Relaxed structures from a DFT study of interstitial Cu at the Al core of the 90° Shockley partial in AlAs (F-43m)

They can include metastable forms and reference structures, such as a clean host or a free molecule. Learned potentials proposed many of the starting structures, and made any amorphous part.

The defect in the dipole's cell (Al288As288Cu, charge +2, net moment 1 μB), relaxed in r2SCAN:
577
Lattice="19.6482 -19.728 0.0167 22.0094 19.728 -0.0284 0 0 16.0645" pbc="T T T"
As 20.433 -16.853 0.018
Al 22.726 -16.016 0.025
As 15.68 -13.559 0.019
As 22.63 -13.558 0.017
Al 18.006 -12.735 0.019
Al 24.913 -12.691 0.013
As 10.991 -10.27 0.031
As 17.979 -10.271 0.015
As 24.897 -10.246 0.009
Al 20.302 -9.452 0.013
Al 27.207 -9.454 0.002
Al 13.327 -9.441 0.008
As 20.343 -6.989 0.011
As 27.23 -7.002 0.009
Al 15.722 -6.163 0.006
Al 22.663 -6.161 0.009
Al 29.539 -6.215 0.03
Al 8.618 -6.134 0.024
As 36.278 -3.797 0
As 8.532 -3.659 0.026
As 15.856 -3.698 0.001
As 22.796 -3.697 0.004
As 29.605 -3.748 0.025
Al 3.812 -2.866 0.02
Al 18.221 -2.878 0.003
Al 25.119 -2.865 -0.002
As 18.573 -0.43 0
Al 1.096 0.419 0.022
As 35.474 2.831 0.017
As 7.622 2.911 -0.006
As 21.198 2.876 -0.001
As 14.384 3.048 -0.006
Al 23.532 3.717 -0.001
Al 37.799 3.707 -0.006
Al 16.719 3.77 -0.003
As 30.653 6.115 0.047
As 16.752 6.205 0.011
As 23.639 6.175 0.006
Al 12.167 7.002 -0.007
Al 19.059 7.006 0.006
Al 25.97 6.991 0.013
Al 32.99 6.967 0.012
As 12.158 9.433 0.001
As 19.069 9.455 0.013
As 26.004 9.456 0.009
Al 14.463 10.225 0.037
Al 21.372 10.284 0.004
Al 28.332 10.279 0.02
As 21.326 12.743 0
As 28.306 12.75 0.003
Al 16.723 13.485 0.006
Al 23.633 13.566 -0.003
As 23.514 16.026 -0.015
Al 18.884 16.829 -0.015
As 3.44 -0.417 0.082
Al 7.88 0.46 0.061
Al 14.142 0.63 0.107
Al 30.637 3.633 0.107
As 14.432 12.667 0.083
Al 31.922 -3.02 0.239
As 32.477 -0.612 0.752
Al 11.382 0.595 1.641
As 34.778 -0.618 1.758
As 12.262 -3.614 1.893
As 28.852 -0.475 1.949
Al 24.376 0.428 1.939
As 16.977 -16.844 2.021
Al 19.288 -16.013 2.027
As 19.173 -13.557 2.025
As 26.061 -13.513 2.005
Al 14.479 -12.766 2.029
Al 21.482 -12.734 2.025
As 14.478 -10.283 2.023
As 21.452 -10.276 2.019
As 28.337 -10.266 2.009
Al 16.814 -9.455 2.025
Al 30.653 -9.516 2.021
Al 9.827 -9.413 2.043
Al 23.757 -9.446 2.021
As 30.644 -7.085 2.024
As 16.86 -6.982 2.026
As 23.791 -6.991 2.016
As 9.838 -6.916 2.033
Al 19.199 -6.166 2.02
Al 26.1 -6.185 2.014
Al 12.193 -6.106 1.969
As 5.034 -3.67 2.035
As 19.335 -3.701 2.022
As 26.199 -3.724 2.006
Al 35.15 -3.049 2.026
Al 14.689 -2.852 1.985
Al 21.677 -2.863 2.008
Al 28.504 -2.933 2.024
As 15.16 -0.413 2.045
As 22.022 -0.412 1.99
Al 17.498 0.424 2.007
Al 39.319 0.432 1.977
As 4.225 2.873 2.011
As 17.758 2.874 2.012
As 24.696 2.877 1.997
As 10.955 2.973 1.971
Al 34.198 3.584 2.029
Al 20.077 3.709 2.01
Al 27.064 3.682 2.009
Al 6.474 3.776 1.992
Al 13.247 3.811 2.02
As 27.142 6.15 2.016
As 34.15 6.081 2.011
As 13.295 6.235 2.019
As 20.179 6.166 2.015
Al 8.704 7.029 1.981
Al 15.611 6.993 2.026
Al 22.492 7.001 2.015
As 15.613 9.432 2.04
As 29.514 9.445 2.03
As 22.524 9.463 2.015
Al 17.912 10.255 2.023
Al 24.842 10.289 2.016
As 17.869 12.707 2.024
As 24.813 12.755 2.009
Al 20.159 13.547 2.01
Al 27.133 13.59 2.014
As 20.038 16.006 1.995
Al 22.324 16.848 1.992
As 21.99 19.303 1.993
Al 32.935 -6.306 2.132
Al 7.355 -2.799 2.069
Al 4.631 0.43 2.067
Al 29.488 6.958 2.058
As 7.029 -0.343 2.192
As 31.767 2.782 2.162
As 32.891 -3.871 2.275
Al 31.081 0.412 2.486
As 11.835 -0.446 3.795
As 38.115 -0.425 3.927
Al 27.704 0.416 3.904
Al 35.737 0.417 3.894
As 20.441 -16.852 4.033
Al 22.737 -16.019 4.04
As 15.679 -13.568 4.031
As 22.628 -13.565 4.032
Al 18.005 -12.741 4.031
Al 24.921 -12.734 4.032
As 10.992 -10.28 4.044
As 17.982 -10.279 4.028
As 24.884 -10.286 4.027
Al 20.303 -9.457 4.027
Al 27.185 -9.489 4.022
Al 13.319 -9.417 4.025
As 27.186 -7.052 4.024
As 20.346 -6.996 4.023
As 13.343 -6.924 4.009
Al 29.501 -6.338 4.032
Al 22.662 -6.164 4.022
Al 15.7 -6.131 4.028
Al 8.679 -6.03 4.047
As 29.492 -3.919 4.015
As 15.802 -3.654 4.034
As 22.79 -3.705 4.015
Al 3.791 -2.875 4.035
Al 18.19 -2.86 4.022
Al 25.108 -2.881 4.011
Al 11.174 -2.832 3.958
As 3.444 -0.422 4.027
As 25.402 -0.425 3.98
Al 1.119 0.424 4.006
Al 20.9 0.424 4.013
As 28.215 2.839 4.039
As 14.335 2.884 3.997
As 21.205 2.874 4.013
As 35.453 2.858 4.017
As 7.555 3.019 4.018
Al 16.641 3.705 4.023
Al 23.54 3.711 4.007
Al 37.795 3.699 3.995
Al 9.836 3.824 4.023
As 16.727 6.155 4.03
As 23.649 6.174 4.017
As 9.856 6.254 3.982
Al 12.158 7.029 4.027
Al 19.035 6.979 4.024
Al 25.98 6.999 4.021
Al 32.992 6.955 4.027
As 19.057 9.433 4.026
As 12.152 9.459 4.027
As 26.023 9.472 4.02
Al 21.36 10.271 4.023
Al 28.353 10.312 4.03
As 21.317 12.73 4.017
As 28.357 12.802 4.017
Al 16.724 13.499 4.04
Al 23.623 13.557 4.014
As 23.499 16.015 4.001
Al 18.881 16.85 3.993
As 36.284 -3.773 4.056
As 8.7 -3.505 4.051
As 18.536 -0.41 4.053
Al 14.109 0.432 4.082
As 30.649 6.108 4.09
Al 14.468 10.213 4.057
As 14.45 12.645 4.099
Al 30.624 3.626 4.158
Al 31.703 -3.044 4.277
Al 8.03 0.624 4.287
As 31.188 -0.625 4.811
Al 10.346 0.615 5.427
As 28.877 -0.62 5.785
As 34.807 -0.482 5.934
Al 39.299 0.42 5.944
As 16.957 -16.854 6.033
Al 19.276 -16.025 6.04
As 19.165 -13.566 6.042
Al 14.514 -12.728 6.04
Al 21.477 -12.743 6.042
As 14.494 -10.257 6.03
As 21.444 -10.285 6.038
As 28.338 -10.269 6.032
Al 23.749 -9.457 6.033
Al 16.827 -9.442 6.033
As 16.87 -6.977 6.024
As 23.776 -7.005 6.033
As 9.841 -6.919 6.049
Al 19.206 -6.163 6.028
Al 26.085 -6.216 6.035
Al 12.189 -6.084 6.036
As 26.159 -3.764 6.029
As 5.005 -3.705 6.034
As 19.341 -3.702 6.02
As 12.252 -3.59 6.042
Al 28.467 -3.04 6.012
Al 21.68 -2.865 6.022
Al 35.126 -2.946 6.045
Al 7.313 -2.818 6.047
As 22.023 -0.416 6.015
Al 24.349 0.44 6.001
As 4.211 2.876 6.038
As 10.986 2.939 5.963
As 17.753 2.866 6.027
As 24.679 2.887 6.022
Al 13.27 3.748 6.012
Al 20.071 3.7 6.021
Al 27.034 3.704 6.023
As 13.294 6.191 6.016
As 20.177 6.159 6.029
As 27.133 6.167 6.035
As 34.198 6.16 6.034
Al 8.708 7.02 6.006
Al 15.601 6.982 6.042
Al 22.491 6.991 6.025
As 22.52 9.452 6.028
As 29.51 9.46 6.044
Al 17.913 10.241 6.036
Al 24.838 10.275 6.028
As 17.879 12.69 6.036
As 24.801 12.738 6.02
Al 20.161 13.553 6.023
Al 27.119 13.565 6.02
As 20.038 16.016 6.005
Al 22.326 16.856 6.007
As 22.005 19.314 5.982
As 26.061 -13.52 6.052
Al 30.648 -9.498 6.054
Al 9.829 -9.414 6.051
As 30.642 -7.062 6.061
Al 32.944 -6.298 6.118
Al 14.666 -2.807 6.066
As 6.748 -0.413 6.113
Al 4.47 0.417 6.072
Al 17.391 0.421 6.074
Al 34.276 3.695 6.059
Al 6.474 3.764 6.053
Al 29.476 6.98 6.073
As 15.612 9.424 6.061
As 32.909 -3.859 6.205
As 15.008 -0.359 6.194
As 31.944 2.833 6.181
Al 32.595 0.455 6.497
As 10.206 -0.421 7.698
Al 10.832 -2.804 7.949
Al 27.942 0.421 7.918
Al 35.963 0.397 7.895
Al 24.917 -12.697 8.046
As 17.979 -10.271 8.045
As 24.898 -10.25 8.044
Al 20.301 -9.45 8.045
Al 27.208 -9.457 8.042
Al 13.326 -9.437 8.042
As 13.37 -6.961 8.02
As 20.342 -6.987 8.041
As 27.231 -7.003 8.046
Al 15.72 -6.156 8.037
Al 22.661 -6.159 8.04
As 36.278 -3.797 8.033
As 15.855 -3.696 8.029
As 22.794 -3.695 8.033
Al 18.218 -2.873 8.034
Al 25.118 -2.864 8.029
As 18.591 -0.43 8.022
As 25.558 -0.417 7.951
As 38.267 -0.435 7.984
Al 20.91 0.426 8.014
As 35.474 2.831 8.05
As 7.627 2.878 8.024
As 21.203 2.876 8.031
As 28.244 2.861 8.01
As 14.413 3.014 8.028
Al 23.533 3.716 8.03
Al 37.799 3.707 8.027
Al 9.874 3.776 7.968
Al 16.699 3.765 8.037
As 9.857 6.213 8
As 16.76 6.203 8.046
As 23.639 6.173 8.038
Al 12.161 6.995 8.022
Al 19.059 7.008 8.039
Al 25.969 6.988 8.044
Al 32.99 6.968 8.045
As 12.157 9.428 8.032
As 19.07 9.456 8.046
As 26.001 9.451 8.041
Al 21.372 10.284 8.037
As 21.325 12.743 8.033
As 28.298 12.74 8.036
Al 16.722 13.484 8.038
Al 23.631 13.565 8.029
As 23.51 16.025 8.017
Al 18.885 16.829 8.018
As 20.43 -16.855 8.051
Al 22.724 -16.02 8.056
As 15.681 -13.56 8.052
As 22.632 -13.56 8.051
Al 18.006 -12.735 8.051
As 10.99 -10.27 8.064
Al 29.538 -6.215 8.063
Al 8.608 -6.138 8.059
As 8.515 -3.679 8.06
As 29.605 -3.748 8.058
Al 3.809 -2.869 8.051
As 3.435 -0.42 8.11
Al 1.095 0.417 8.053
Al 7.921 0.407 8.08
Al 30.637 3.633 8.139
As 30.653 6.115 8.079
Al 14.46 10.223 8.069
Al 28.328 10.274 8.053
As 14.431 12.666 8.115
Al 31.922 -3.02 8.271
Al 13.988 0.616 8.28
As 32.477 -0.612 8.785
Al 11.659 0.594 9.377
As 34.778 -0.618 9.79
As 12.261 -3.582 9.898
As 26.066 -13.525 10.038
As 28.341 -10.285 10.046
Al 30.651 -9.518 10.05
As 23.789 -6.989 10.047
Al 26.098 -6.184 10.047
Al 12.193 -6.073 9.994
As 19.337 -3.701 10.049
As 26.197 -3.722 10.039
Al 21.678 -2.861 10.039
Al 14.707 -2.825 10.017
As 28.849 -0.473 9.98
As 22.035 -0.411 10.014
Al 24.384 0.43 9.968
Al 39.321 0.432 10.011
As 4.222 2.869 10.043
As 10.988 2.919 9.951
As 17.778 2.872 10.04
As 24.7 2.879 10.029
Al 20.083 3.711 10.043
Al 27.066 3.683 10.041
Al 6.477 3.76 9.998
Al 13.246 3.811 10.006
As 34.15 6.081 10.044
As 13.302 6.239 10.044
As 20.185 6.167 10.046
As 27.144 6.151 10.048
Al 8.715 7.005 10.01
Al 22.495 7.003 10.047
As 22.525 9.463 10.047
Al 24.842 10.288 10.048
As 24.811 12.753 10.041
Al 20.16 13.548 10.042
Al 27.13 13.586 10.045
As 20.038 16.007 10.028
Al 22.325 16.848 10.024
As 21.993 19.303 10.028
As 16.977 -16.845 10.055
Al 19.288 -16.013 10.059
As 19.173 -13.557 10.057
Al 14.479 -12.766 10.061
Al 21.481 -12.734 10.056
As 14.478 -10.283 10.055
As 21.451 -10.275 10.051
Al 16.815 -9.455 10.055
Al 9.83 -9.408 10.075
Al 23.756 -9.445 10.052
As 30.643 -7.087 10.056
As 16.861 -6.984 10.055
As 9.844 -6.911 10.063
Al 19.199 -6.165 10.05
As 5.028 -3.676 10.067
Al 35.15 -3.049 10.058
Al 28.503 -2.933 10.056
Al 7.35 -2.81 10.098
As 15.284 -0.427 10.08
Al 4.626 0.424 10.094
Al 17.56 0.414 10.056
Al 34.198 3.585 10.061
Al 15.613 6.998 10.051
Al 29.489 6.96 10.09
As 15.616 9.436 10.072
As 29.517 9.447 10.062
Al 17.913 10.257 10.054
As 17.869 12.709 10.056
Al 32.934 -6.307 10.163
As 7.009 -0.358 10.21
As 31.766 2.782 10.194
As 32.891 -3.872 10.307
Al 31.079 0.413 10.517
As 11.814 -0.402 11.704
Al 27.704 0.417 11.937
Al 35.737 0.417 11.927
Al 9.844 3.766 11.931
As 13.343 -6.918 12.031
As 29.491 -3.92 12.047
As 22.789 -3.702 12.047
Al 25.108 -2.877 12.043
Al 11.192 -2.781 11.963
As 25.402 -0.421 12.015
As 38.115 -0.425 11.959
Al 1.123 0.424 12.044
Al 14.109 0.408 12.034
As 14.337 2.874 11.999
As 21.217 2.878 12.047
As 35.452 2.858 12.049
As 7.552 3.012 12.046
Al 16.641 3.701 12.034
Al 23.548 3.715 12.041
Al 37.795 3.699 12.028
As 9.87 6.207 12.018
As 23.654 6.177 12.05
Al 12.16 7.028 12.039
As 21.318 12.731 12.049
As 28.361 12.805 12.048
Al 23.624 13.557 12.046
As 23.499 16.016 12.035
Al 18.881 16.85 12.026
As 20.442 -16.852 12.066
Al 22.737 -16.018 12.068
As 15.678 -13.568 12.063
As 22.628 -13.565 12.064
Al 18.004 -12.741 12.063
Al 24.92 -12.734 12.055
As 10.993 -10.278 12.075
As 17.981 -10.278 12.06
As 24.884 -10.287 12.057
Al 20.302 -9.456 12.059
Al 27.187 -9.493 12.051
Al 13.318 -9.412 12.054
As 27.186 -7.055 12.055
As 20.345 -6.995 12.055
Al 29.5 -6.338 12.064
Al 22.661 -6.162 12.053
Al 15.704 -6.138 12.059
Al 8.684 -6.023 12.073
As 36.284 -3.773 12.088
As 15.814 -3.668 12.059
As 8.714 -3.498 12.076
Al 3.792 -2.877 12.065
Al 18.2 -2.862 12.054
As 3.45 -0.423 12.067
As 18.608 -0.419 12.089
Al 20.946 0.425 12.053
As 28.215 2.84 12.072
As 30.649 6.109 12.122
As 16.73 6.154 12.056
Al 19.037 6.98 12.051
Al 25.984 7.002 12.053
Al 32.992 6.957 12.059
As 19.059 9.434 12.057
As 12.149 9.458 12.057
As 26.026 9.475 12.052
Al 14.467 10.212 12.085
Al 21.361 10.272 12.054
Al 28.356 10.316 12.061
As 14.448 12.645 12.131
Al 16.723 13.499 12.072
Al 30.624 3.627 12.19
Al 31.702 -3.045 12.309
Al 7.966 0.615 12.295
As 31.188 -0.626 12.843
Al 10.322 0.602 13.321
As 28.877 -0.62 13.818
Al 28.467 -3.04 14.044
As 34.806 -0.483 13.966
Al 24.359 0.441 14.044
Al 39.299 0.421 13.977
As 17.753 2.871 14.049
As 10.997 2.995 13.992
Al 13.305 3.795 13.99
As 13.303 6.223 14.042
Al 8.711 7.011 14.024
Al 27.123 13.566 14.05
As 20.039 16.017 14.038
Al 22.327 16.857 14.04
As 22.005 19.315 14.016
As 16.958 -16.853 14.066
Al 19.276 -16.024 14.072
As 19.164 -13.565 14.074
As 26.06 -13.511 14.081
Al 14.514 -12.727 14.072
Al 21.475 -12.742 14.073
As 14.494 -10.256 14.059
As 21.443 -10.284 14.069
As 28.341 -10.277 14.059
Al 23.748 -9.456 14.063
Al 30.649 -9.499 14.085
Al 9.831 -9.412 14.083
Al 16.828 -9.445 14.066
As 30.642 -7.064 14.093
As 16.871 -6.98 14.058
As 23.775 -7.004 14.063
As 9.844 -6.914 14.078
Al 19.207 -6.165 14.062
Al 26.085 -6.214 14.064
Al 12.195 -6.086 14.059
As 26.159 -3.763 14.06
As 5.009 -3.703 14.066
As 19.344 -3.705 14.055
As 12.263 -3.586 14.051
Al 21.684 -2.865 14.058
Al 35.126 -2.946 14.077
Al 7.323 -2.832 14.065
Al 14.683 -2.836 14.087
As 15.065 -0.385 14.136
As 22.037 -0.417 14.066
Al 4.471 0.423 14.112
Al 17.449 0.424 14.076
As 4.215 2.88 14.069
As 24.682 2.889 14.058
Al 20.077 3.704 14.05
Al 27.036 3.706 14.058
Al 34.276 3.696 14.092
Al 6.472 3.779 14.073
As 20.178 6.162 14.06
As 27.135 6.169 14.068
As 34.198 6.16 14.066
Al 15.615 6.995 14.062
Al 22.493 6.994 14.057
Al 29.477 6.983 14.106
As 15.616 9.433 14.091
As 22.522 9.454 14.06
As 29.512 9.463 14.076
Al 17.917 10.246 14.066
Al 24.84 10.277 14.059
As 17.88 12.693 14.068
As 24.804 12.74 14.053
Al 20.162 13.555 14.055
Al 32.944 -6.298 14.15
As 32.908 -3.86 14.237
As 6.761 -0.422 14.16
As 31.944 2.834 14.214
Al 32.594 0.455 14.529
Cu 11.897 1.204 15.363
As 10.209 -0.468 15.775
Al 35.961 0.397 15.927
As 13.37 -6.963 16.049
Al 10.886 -2.878 15.996
As 25.561 -0.419 15.991
As 38.264 -0.435 16.015
Al 27.945 0.421 15.954
As 28.245 2.86 16.044
Al 9.861 3.813 16.022
As 9.858 6.237 16.037
Al 20.903 0.426 16.055
